| Formula | Space group | Case | Theory | Result | observed |
|---|---|---|---|---|---|
| Ru2LaAsP | I4mm, #107 | - | PET-OMat-S (machine-learned potential) | elastic constant C44 35.46 GPa; Poisson's ratio (Hill average) 0.288; longitudinal speed of sound in a polycrystal 4.557 km/s; transverse speed of sound in a polycrystal 2.485 km/s; elastic Debye temperature 312.1 K | - |
| La2SbSe | Fd-3m, #227 | - | LDA (VWN) | density of states within about 0.4 eV of the Fermi level 0.503 states/eV per atom | - |
| FeLaO3 | R-3c, #167 | 90° spin spiral | HSEsol | net magnetic moment 0.0 μB per atom | FeLaO3 (orthorhombic perovskite, Pnma): saturation moment per atom 0.0088 μB (single crystal, in a saturating field, weak ferromagnetic moment of canted antiferromagnet) |
| HgAgCr4Se8 | F-43m, #216 | tetrahedral spin order | HSE | computed band gap 0.0 eV | - |